DFT results

Within r2SCAN, an In atom (bonded to 5 O; to 6 O without the defect; 2.35 Å from the defect) at an O vacancy holding one H (charge +1; as H on metal; the missing O was bonded to 1 In, 2 Ga and 1 Zn; nearest metals Ga at 1.9 Å, Zn at 2.1 Å, In at 2.3 Å, Ga at 2.5 Å and Ga at 2.9 Å) in am-InGaZnO₄ (remark: not checked against measurements; a learned potential made the glass; without the cell's charged background, about 0.2 eV higher per unit of positive charge; with the core hole its sign may differ) is found to have an initial-state In 1s binding energy relative to the average for indium in the defect-free film of 0.28 eV and an initial-state In 1s core-level binding energy shift relative to the same atom in the defect-free structure of 0.53 eV.